Simulation summary

HSE06 predicts that monoclinic dicesium plutonyl tetrachloride (Cs2PuO2Cl4) (space group C2/m) has a calculated HOMO-LUMO gap of 2.965 eV and a maximum site-projected spin moment of 2.253 Bohr magnetons.
HSEsol gives Ni(B) in tetragonal magnesium boronitride (Mg3BN3) (space group P4/mmm) (substitution level 1/4) a calculated HOMO-LUMO gap of 0.000 eV, a total spin magnetic moment of the cell of 1 Bohr magnetons and a maximum site-projected spin moment of 1.238 Bohr magnetons.
optB88-vdW gives Bi(Pb) (site 4 of 4) in orthorhombic Pb4SnS3Se2 (space group Imm2) (substitution level 1/12) a calculated HOMO-LUMO gap of 0.000 eV.
r2SCAN predicts that Bi(Te) in tetragonal BeCu2SiTe4 (space group I-42m) (substitution level 1/16) has a calculated HOMO-LUMO gap of 0.000 eV.
HSE06 predicts that neutral In(i) in monoclinic In5Ga3As5Sb3 (space group Cm) (48-atom simulation cell) has a calculated HOMO-LUMO gap of 0.000 eV.
HSE06 gives As(Ge) (site 2 of 13) in triclinic ordered Ge6.5Si0.5C (space group P1) (substitution level 1/26) a calculated HOMO-LUMO gap of 0.000 eV.
r2SCAN+rVV10 gives Ti(Zr) in orthorhombic ZrPdGe (zirconium palladium germanide) (space group Pnma) (dopant: Ti, 6.25%) a calculated HOMO-LUMO gap of 0.000 eV.
AM05 gives neutral v(As) (site 5 of 7) in rhombohedral InGa5AlAs7 (indium gallium aluminum arsenide) (space group R3m) (42-atom simulation cell) a calculated HOMO-LUMO gap of 0.000 eV.
mBEEF predicts that CdHg6Te7 (space group P1) has a calculated HOMO-LUMO gap of 0.000 eV.
GFN1-xTB (tight binding) predicts that Ta(Pt) (site 1 of 3) in tetragonal platinous sulfide (PtS) (space group P4_2/m) (substitution level 1/16) has a calculated HOMO-LUMO gap of 0.000 eV.
PBE0 gives neutral H(i) in monoclinic Hf3VO8 (hafnium vanadium oxide) (space group C2/m) (36-atom simulation cell) a calculated HOMO-LUMO gap of 2.468 eV, a total spin magnetic moment of the cell of 4 Bohr magnetons and a maximum site-projected spin moment of 1.654 Bohr magnetons.
HISS predicts that kesterite copper zinc tin selenide has a calculated HOMO-LUMO gap of 1.414 eV.
HSE03 gives neutral v(Sn) in a sheet of LiSnBr3 (lithium tin bromide) (20-atom simulation cell) a calculated HOMO-LUMO gap of 1.651 eV.
TASK predicts that Na(Al) in orthorhombic intermetallic RuAl2 (space group Fddd) (dopant: Na, 25%) has a calculated HOMO-LUMO gap of 0.000 eV.
HSE06 gives tetragonal titanium disulphide (TiS2) (space group I4_1/amd) a calculated HOMO-LUMO gap of 0.166 eV.
HSE06 predicts that a neutral P vacancy (site 2 of 6) in In6AlP6As (space group R3m) (42-atom cell) has a calculated HOMO-LUMO gap of 0.000 eV and a maximum site-projected spin moment of 0.118 Bohr magnetons.